TiRuRhAl in #216 | DFT (PBEsol) | density of states N(E) averaged over approximately EF ± 0.2 eV 0.070 states/eV per atom | G_VRH 128.3 GPa | Hill-averaged Young's modulus 324.1 GPa | C11 411.9 GPa | C12 136.1 GPa | C44 122.3 GPa
PrMnTiSn2 in #119 | DFT (PBEsol) (remark: doubtful) | density of states N(E) averaged over approximately EF ± 0.2 eV 1.982 states/eV per atom | spin polarisation near the Fermi level 53.52 % | largest single-site spin moment (m_max) 2.904 μ_B
PtTaF6 in C2/m, -3.6% biaxial strain in the (100) plane, other dimensions held | DFT-LDA | density of states N(E) averaged over approximately EF ± 0.2 eV 0.437 states/eV per atom | elastic strain energy 17.85 meV atom⁻¹ | mean in-plane stress σ∥ (positive = tensile) -6.709 GPa
Ca2Pd4As3Sb in P-4m2 | WC | density of states N(E) averaged over approximately EF ± 0.2 eV 0.488 states/eV per atom
HfZrAsP in #187 | DFT (PBEsol) | density of states N(E) averaged over approximately EF ± 0.2 eV 0.244 states/eV per atom | G_VRH 84.30 GPa | Hill-averaged Young's modulus 211.3 GPa | C11 214.3 GPa | C12 95.84 GPa | C13 105.3 GPa
Hf3Nb3Pt2 in #25, -1.5% uniaxial strain along [010] | HSE06 hybrid DFT | density of states N(E) averaged over approximately EF ± 0.2 eV 0.389 states/eV per atom | elastic strain energy 4.066 meV atom⁻¹ | uniaxial stress σ (positive in tension) -4.836 GPa
6R-tantalum disulfide, -2.4% uniaxial strain along [1-100] | r2SCAN+D3(BJ) | density of states N(E) averaged over approximately EF ± 0.2 eV 0.542 states/eV per atom | elastic strain energy 6.761 meV atom⁻¹ | uniaxial stress σ (positive in tension) -4.661 GPa
LiSc4Co2 in #166 | WC | density of states N(E) averaged over approximately EF ± 0.2 eV 0.912 states/eV per atom
Co2Ag3Ir3 in Amm2, on the lattice of Co2Ag3Cu3 | HSE06 hybrid DFT | density of states N(E) averaged over approximately EF ± 0.2 eV 0.380 states/eV per atom | spin polarisation near the Fermi level -28.15 % | largest single-site spin moment (m_max) 2.316 μ_B
SrPd2Pb2 in #129, on the lattice of SrPd2Sn2 | DFT (PBEsol) | density of states N(E) averaged over approximately EF ± 0.2 eV 0.512 states/eV per atom
Rh5Cu3 in #65 | WC | density of states N(E) averaged over approximately EF ± 0.2 eV 1.360 states/eV per atom
neptunium nitride in #186 | DFT-LDA | density of states N(E) averaged over approximately EF ± 0.2 eV 2.371 states/eV per atom | ⟨vF⟩ 0.546 10⁵ m/s | spin polarisation near the Fermi level 94.39 % | G_VRH 17.68 GPa | Hill-averaged Young's modulus 51.01 GPa | largest single-site spin moment (m_max) 2.803 μ_B; vs observed: NpN (Fm-3m): ordered moment = 1.4 μB (for Np)